Computed values

Task: estimate the HSE result for NbNi4P2(001) surface in P42/mnm, No. 136 (film 5.3 angstroms in thickness).
Answer: electron work function 4.66 eV

Q: What does GGA-PBEsol give for K3Ag2AuAs2 in C2/m?
A: The calculated band gap is 0.84 eV.